{"compound": "MgZn6S7", "space_group": "No. 160", "method": "DFT (PBEsol)", "hole effective mass (harmonic mean over directions) [m_e]": 0.493}
{"compound": "W2S3Te", "system": "sheet", "method": "r²SCAN+rVV10", "remark": "doubtful", "E_vac − E_VBM [eV]": 6.03}